Simulation summary

## loss of Br⁻ from CrOBr₂ on gas-phase electron attachment to leave neutral CrOBr
B2GP-PLYP-D3(BJ)//ωB97X-D3(BJ) results
remark: not checked against measurements; spin-contaminated
thermodynamic energy threshold E_thr at 0 K: 0.29 eV

## gas-phase ion-pair formation e⁻ + ZnMe(OAc) → ZnMe⁺ + OAc⁻ + e⁻
r2SCAN-D4//ωB97X-D3(BJ) results
remark: not checked against measurements
thermodynamic energy threshold E_thr at 0 K: 8.77 eV

## the gas-phase dissociative ionization e⁻ + TaF3(NH2) → TaF3 + NH2⁺ + 2 e⁻
PBE0-D3(BJ)//ωB97X-D3(BJ) results
remark: not checked against measurements
thermodynamic energy threshold E_thr at 0 K: 14.89 eV

## gas-phase dissociative ionization e⁻ + MoCpBr → MoBr⁺ + Cp + 2 e⁻
PBE0-D3(BJ)//ωB97X-D3(BJ) results
remark: not checked against measurements
thermodynamic energy threshold E_thr at 0 K: 11.77 eV

## loss of O⁻ from RuOCl on gas-phase electron attachment to leave neutral RuCl
CCSD(T)//ωB97X-D3(BJ) results
remark: not checked against measurements; some of this molecule's thresholds have a large triples correction; a ground state's spin is unsure
thermodynamic energy threshold E_thr at 0 K: 3.42 eV

## gas-phase dissociative ionization e⁻ + RhCp(C2H4) → RhCp⁺ + C2H4 + 2 e⁻
PBE0-D3(BJ)//ωB97X-D3(BJ) results
remark: not checked against measurements
thermodynamic energy threshold E_thr at 0 K: 8.39 eV

## the gas-phase ion-pair formation e⁻ + IO2 → IO⁺ + O⁻ + e⁻
CCSD(T)//ωB97X-D3(BJ) results
remark: not checked against measurements
thermodynamic energy threshold E_thr at 0 K: 10.81 eV

## reaction Mo(OH)₂(g) + e⁻ → Mo(OH)⁺(g) + OH(g) + 2e⁻
r2SCAN-D4//ωB97X-D3(BJ) results
remark: not checked against measurements
thermodynamic energy threshold E_thr at 0 K: 11.95 eV